r2SCAN meta-GGA gives LaLuTa2N4O2 [Fmm2] a median optical excitation energy of 5.120 eV.
SCAN gives rhombohedral lithium tantalum oxide (Li7TaO6) [R3, No. 146] ([0001], [11-20] shear strain component = +2.25%) a median optical excitation energy of 9.647 eV.
MS-PBEl predicts that tetragonal scheelite BiVO4 has a median optical excitation energy of 5.667 eV.
DFT (PBEsol) gives rhombohedral KBa2O6Br [R-3, No. 148] (using the KBa2O6I cell parameters) a median optical excitation energy of 8.175 eV.
HSE06+BSE gives cubic beryllium mercury sulfide (BeHg3S4) [P-43m, No. 215] (at a pressure of 0.5 GPa) a median optical excitation energy of 4.463 eV.
r2SCAN meta-GGA gives cubic lithium barium bismuth oxide (LiBa4Bi3O12) [Im-3m, No. 229] a median optical excitation energy of 7.126 eV.
r2SCAN meta-GGA predicts that cubic ordered Si0.5Sn0.5 [F-43m, No. 216] has a median optical excitation energy of 3.414 eV and a relative energy vs. the P3m1 polymorph of -8.00 meV/atom.
r2SCAN meta-GGA predicts that tetragonal Ga5P2AsSb2 [I-4m2, No. 119] has a median optical excitation energy of 4.016 eV.
mBEEF gives beta-CuGaO2 (uniaxially strained by -1.6% along [001]) a median optical excitation energy of 4.845 eV.
DFT-LDA gives chalcopyrite CuBSe2 a median optical excitation energy of 4.559 eV.
HSE06+BSE predicts that tetragonal CaHF [P4_222, No. 93] has a median optical excitation energy of 7.175 eV.
HSE06+BSE gives rhombohedral sodium indium fluoride (Na5InF8) [R-3m, No. 166] (R-3m starting geometry) a median optical excitation energy of 11.55 eV.